{"formula": "Al5As3P2", "sg": "R3m, rhombohedral", "xc": "GFN1-xTB (tight binding)", "C44 [GPa]": 27.47}
{"formula": "Al2NP", "sg": "P3m1, trigonal", "xc": "DFT-PBE", "C44 [GPa]": 51.75}
{"formula": "Sb2Ti3W3", "sg": "R32, rhombohedral", "xc": "PET-MAD-S 1.6 (machine-learned potential)", "C44 [GPa]": 105.2}
{"formula": "CaNa3Se4Y", "sg": "P-43m, cubic", "xc": "DFT-PBEsol", "C44 [GPa]": 9.07, "Voigt-Reuss-Hill Poisson ratio ν_VRH": 0.380, "longitudinal wave velocity of the polycrystalline aggregate [km s⁻¹]": 3.923, "isotropic aggregate VS [km s⁻¹]": 1.726, "θD^el [K]": 186.2}
{"formula": "CdO3Zn2", "sg": "P3m1, trigonal", "xc": "PET-OMAD-S (machine-learned potential)", "C44 [GPa]": 22.66, "Voigt-Reuss-Hill Poisson ratio ν_VRH": 0.391, "longitudinal wave velocity of the polycrystalline aggregate [km s⁻¹]": 5.146, "isotropic aggregate VS [km s⁻¹]": 2.178, "θD^el [K]": 311.0}
{"formula": "Co3CuNi3Pt", "sg": "P-4m2, tetragonal", "xc": "MACE-MPA-0 (machine-learned potential)", "C44 [GPa]": 135.6, "Voigt-Reuss-Hill Poisson ratio ν_VRH": 0.282, "longitudinal wave velocity of the polycrystalline aggregate [km s⁻¹]": 5.611, "isotropic aggregate VS [km s⁻¹]": 3.091, "θD^el [K]": 451.1}
{"formula": "SnSi3", "sg": "R-3m", "xc": "GFN1-xTB (tight binding)", "C44 [GPa]": 33.06, "Voigt-Reuss-Hill Poisson ratio ν_VRH": 0.324, "hardness (Vickers, empirical estimate) [GPa]": 4.935, "longitudinal wave velocity of the polycrystalline aggregate [km s⁻¹]": 5.985, "isotropic aggregate VS [km s⁻¹]": 3.053, "θD^el [K]": 352.9}
{"formula": "GaSb2Tl", "sg": "P-4m2, tetragonal", "xc": "vdW-DF-cx", "C44 [GPa]": 20.61, "Voigt-Reuss-Hill Poisson ratio ν_VRH": 0.305, "longitudinal wave velocity of the polycrystalline aggregate [km s⁻¹]": 3.112, "isotropic aggregate VS [km s⁻¹]": 1.647, "θD^el [K]": 169.8}
{"formula": "In2B5AlN8", "sg": "P3m1", "xc": "PET-MAD-S 1.6 (machine-learned potential)", "C44 [GPa]": 79.95}
{"formula": "HgSeTeZn", "sg": "R3m, rhombohedral", "xc": "Stillinger-Weber (force field)", "C44 [GPa]": 20.04, "Voigt-Reuss-Hill Poisson ratio ν_VRH": 0.345, "longitudinal wave velocity of the polycrystalline aggregate [km s⁻¹]": 3.380, "isotropic aggregate VS [km s⁻¹]": 1.643, "θD^el [K]": 181.7}
{"formula": "AlGaIn2Se6", "sg": "P-6m2, hexagonal", "xc": "DFT-r2SCAN", "remark": "doubtful", "C44 [GPa]": 33.83, "Voigt-Reuss-Hill Poisson ratio ν_VRH": 0.340, "longitudinal wave velocity of the polycrystalline aggregate [km s⁻¹]": 4.266, "isotropic aggregate VS [km s⁻¹]": 2.101, "θD^el [K]": 241.5}
{"formula": "Co9Ta2Ti", "sg": "P4/mmm, tetragonal", "xc": "EAM (force field)", "C44 [GPa]": 103.9, "Voigt-Reuss-Hill Poisson ratio ν_VRH": 0.336, "longitudinal wave velocity of the polycrystalline aggregate [km s⁻¹]": 5.290, "isotropic aggregate VS [km s⁻¹]": 2.630, "θD^el [K]": 379.2}